DFT results

crystal	symmetry	system	expt.	functional	remark	electron affinity [eV]
3C-SiC	F-43m	(110) surface, 13.9 Å film, hydrogen-capped	-	DFT-PBEsol	-	3.5
WMoS4	Pmmn	sheet, 3 layers	-	HSE06@PBE	-	3.8
chalcopyrite CuInS$_{2}$	-	(110) surface plane, d$_{slab}$ = 5.9 Å	CuInS2 (chalcopyrite, I-42d): electron affinity 4.04 eV	DFT-PBE	-	4.3
In$_{2}$GaAs$_{2}$Sb	P3m1	(11-20) surface plane, d$_{slab}$ = 8.6 Å	-	DFT-PBEsol	-	4.0
ordered Mg$_{0.5}$Zn$_{0.5}$O	P3m1	(11-20) surface plane, d$_{slab}$ = 4.9 Å	-	PBEsol+D3	-	3.1
ordered W$_{0.5}$Mo$_{0.5}$Te$_{2}$	C2/m	two-dimensional structure, 1 ML	-	DFT (LDA)	-	3.9
monoclinic InGaO$_{3}$	-	(100) surface plane, d$_{slab}$ = 12.7 Å	-	hybrid DFT (HSE06)	-	4.3
MgBe$_{2}$As$_{2}$	P-3m1	(11-20) surface plane, d$_{slab}$ = 7.5 Å	-	HSE06@PBE	-	3.4
Bi$_{2}$S$_{3}$	R-3m	two-dimensional structure, thickness of 2 layers	-	r2SCAN+D4	-	5.2
rhombohedral Sb$_{2}$Se$_{3}$	-	two-dimensional structure, thickness of 2 layers	Sb2Se3 (Pnma): electron affinity 4.15 eV	DFT (LDA)	-	5.1
rhombohedral Bi	R-3m	(0001) surface plane, d$_{slab}$ = 3.9 Å	-	r2SCAN+D4	-	4.1
Pb$_{4}$SnSe$_{5}$	R-3m	(11-20) surface plane, d$_{slab}$ = 4.4 Å	-	DFT-PBE	-	3.3
nantokite (CuCl)	-	(110) surface plane, d$_{slab}$ = 5.8 Å	-	DFT-PBE	doubtful: the cells may differ in a second way, such as a distortion that only some of them made, so their differences needn't come from the stated change	3.8
Hf$_{2}$ZrS$_{2}$Se$_{4}$	Cm	two-dimensional structure, thickness of 2 layers	-	r2SCAN+D3(BJ)	doubtful	5.0
ordered SnS$_{1.5}$Se$_{0.5}$	Cm	two-dimensional structure, 1 ML	-	PBE+D3	doubtful	5.3
HfZr$_{2}$S$_{6}$	-	neutral Zr-site vacancy in a sheet, supercell size: 27 atoms	-	DFT (r2SCAN)	doubtful	5.1
InGaSeTe	R3m	two-dimensional structure, thickness of 2 layers	-	DFT (LDA)	doubtful	3.9
Ga$_{2}$AlNP$_{2}$	Cm	(010) surface plane, d$_{slab}$ = 7.3 Å	-	PBE0@PBE	-	3.2
Sc$_{2}$CSe	R3m	(11-20) surface plane, d$_{slab}$ = 9.5 Å	-	DFT (r2SCAN)	-	2.8
BaZnF4	Cmc21	(110) surface, 12.1 Å film	-	RPBE	-	0.6
rock-salt MgS	Fm-3m	(001) surface plane, d$_{slab}$ = 7.8 Å	-	BLYP	-	2.6
InGaAl2P4	P3m1	(11-20) surface, 3.9 Å film	-	HSE06@PBE	-	3.5
Sb$_{2}$SeTe$_{2}$	R3m	two-dimensional structure, thickness of 3 layers	-	PBEsol+D3(BJ)	doubtful	5.2
AlBiO$_{3}$	R-3	(11-20) surface plane, d$_{slab}$ = 10.1 Å	-	DFT-PBEsol	-	3.3